ordered LiFeSTe0.75Se0.25 (P3m1) / SevenNet-0 (machine-learned potential) / E_form -0.48 eV per atom
Ga2Se3 (gallium sesquiselenide) (P6_122), (0001) slab, film thickness 6.4 Å / HSE06@PBE / electron affinity 3.61 eV
AlVSe4 (I-4), Ti substituting for V, 1 in 5 / GGA-PBE / calculated largest E_g near the Fermi energy 0.379 eV / calculated energy separation between the highest filled and lowest empty states 0.000 eV
CoNiPd2 (Pmm2), (110) slab, film thickness 4.3 Å / WC / workfunction 5.02 eV